First-principles data

| Compound | Symmetry | Theory | Result |
|---|---|---|---|
| C8H16F4O2Te | P-1 | r2SCAN+rVV10 | C 2p orbital occupancy per atom 2.9; occupied C 2p band center relative to the valence band maximum -4.19 eV; H 1s orbital occupancy per atom 0.7; occupied H 1s band center relative to the valence band maximum -4.59 eV; O 2p orbital occupancy per atom 4.4; occupied O 2p band center relative to the valence band maximum -3.55 eV |
| monoclinic Ca3 Ga1 Sn3 | C2/m | r²SCAN | Sn 5p orbital occupancy per atom 3.4; occupied Sn 5p band center relative to the Fermi level -2.42 eV |
| monoclinic Ca1 Eu2 O6 Ta1 | P2₁/c | r²SCAN | Eu 5d orbital occupancy per atom 1.0; occupied Eu 5d band center relative to the Fermi level -4.42 eV; Eu 4f orbital occupancy per atom 6.4; occupied Eu 4f band center relative to the Fermi level -0.70 eV; Ta 5d orbital occupancy per atom 2.3; occupied Ta 5d band center relative to the Fermi level -5.48 eV |
| hexagonal C1 Sb1 Sc2 | P6₃/mmc | r²SCAN | Sc 3d orbital occupancy per atom 1.8; C 2p orbital occupancy per atom 3.5; occupied C 2p band center relative to the Fermi level -2.24 eV; Sb 5s orbital occupancy per atom 1.7; occupied Sb 5s band center relative to the Fermi level -9.68 eV; Sb 5p orbital occupancy per atom 3.6 |